First-principles data

| Compound | Space group | Case | Method | Total magnetic moment per cell [Bohr magnetons] | Largest on-site spin moment [Bohr magnetons] |
|---|---|---|---|---|---|
| K2H2AlOF5 | Cmcm | Pb_{Al}, substitution level 1/4 | DFT-r2SCAN | 1 | 0.224 |